The neutral Ti vacancy (V_Ti) in DyTiGe (P4/nmm, No. 129) was studied in r2SCAN (remark: 4f moments left out), where its change in net magnetic moment per vacancy equals 0.90 Bohr magnetons.